Computed values

crystal, symmetry, case, functional, remark, result, expt.
InGaNAs, "R3m, No. 160", under biaxial strain of -1% in the (11-20) plane, PET-OMat-S (machine-learned potential), -, total energy per atom referenced to zero strain 1.113 meV/atom; average in-plane stress (σxx + σyy)/2 (tensile > 0) -0.957 GPa, -
kappa-AlCo3C, Pm-3m, on the lattice of MgCo3C, DFT (PBEsol), -, calculated electronic band gap 0.00 eV, -
In4Al2N3P3, "Cm, No. 8", -, SCAN, doubtful: it includes the strain energy of another functional's geometry, ΔEf -0.31 eV per atom, -
Ge2CO2, -, "isolated sheet, in-plane strain: +1.5%, biaxial", PBE0@PBE, -, calculated electronic band gap 3.82 eV, -
antiperovskite Cr3GaN, Pm-3m, -1.2% biaxial strain in the (001) plane, DFT (PBE), -, calculated electronic band gap 0.00 eV, -
ScBa2Cu3O7, "Pmmm, No. 47", -, DFT (PBEsol), -, mean atomic volume 12.6 A^3/atom, -
Na4Cr4PAs3, "Pmm2, No. 25", "+2.4% strain along [001], no Poisson relaxation", DFT (PBE), -, density of states within about 0.4 eV of the Fermi energy 0.520 states/eV per atom; degree of spin polarisation around EF -11.25 %; largest on-site spin moment 2.293 Bohr magnetons, -
In2GaAl2P5, Cm, +2.25% biaxial strain in the (100) plane, DFT (PBEsol), doubtful, average electron effective mass 0.43 m0, -
La2ScTa, "Pmm2, No. 25", -, MACE-MPA-0 (machine-learned potential), -, bulk modulus K 43 GPa, -
wurtzite SiGe, P63mc, -, r2SCAN+rVV10, -, mean atomic volume 21.3 A^3/atom, -
Ni2CrGa3O8, "P1, No. 1", -, PBE+U, -, magnetic moment 0.00 Bohr magnetons per atom, -
MnAs, F-43m, -, PET-OMat-S (machine-learned potential), -, ΔEf 0.15 eV per atom, "MnAs (kaneite, P63/mmc): formation enthalpy -57.3 kJ/mol (single crystal, 298.15 K)"
La2Au4CdGe, "R-3m, No. 166", under biaxial strain of +2.4% in the (10-10) plane, DFT (PBE), "doubtful: the k-mesh, or the interpolation on it, may be too coarse", density of states within about 0.2 eV of the Fermi energy 0.470 states/eV per atom, -
Sc2TaVO8, I-4, -2% biaxial strain in the (001) plane, DFT (PBEsol), -, mean atomic volume 10.3 A^3/atom, -
Na3CuI4, "P-43m, No. 215", -, MACE-MPA-0 (machine-learned potential), -, bulk modulus K 16 GPa, -
molybdenum ditelluride (MoTe2), -, "isolated sheet, in-plane strain: +3%, biaxial", HSE06 hybrid DFT, -, ionization energy 5.38 eV, -
Ru5Cu2Al3, "P2/m, No. 10", under 20 GPa, DFT (PBEsol), -, lattice constant a 6.442 Å; cell length b 2.889 Å; unit-cell edge length c 6.455 Å; ρ_calc 9.860 g cm⁻³; average nearest-neighbor distance 2.486 Å; shortest center-to-vertex distance in the Ru coordination polyhedron 2.481 Å, -
Ga5AlP6, "C222, No. 21", under biaxial strain of -2.4% in the (001) plane, DFT (PBEsol), -, mean atomic volume 19.6 A^3/atom, -
InGa2AlP4, "Amm2, No. 38", under biaxial strain of -2% in the (100) plane, HSE06@PBE, -, "calculated direct gap Eg,dir 1.905 eV", -
CdSnO2, P21/m, -, r2SCAN+D3(BJ), -, ΔEf -1.27 eV per atom, -
HfTeSe, "P3m1, No. 156", -, optB88-vdW, -, density of states within about 0.2 eV of the Fermi energy 0.112 states/eV per atom, -
silver sulphide (Ag2S), "Pn-3m, No. 224", -, DFT (PBEsol), -, C11 54.48 GPa; C12 54.16 GPa; C44 -1.47 GPa; Voigt–Reuss–Hill shear modulus 0.58 GPa; Young's modulus (Voigt–Reuss–Hill average) 1.74 GPa, -
tantalum diarsenide (TaAs2), "I4/mmm, No. 139", -, PET-MAD-S 1.6 (machine-learned potential), -, bulk modulus K 128 GPa, -
InAl2As3, "P3m1, No. 156", -, GFN1-xTB (tight binding), -, mean atomic volume 23.1 A^3/atom, -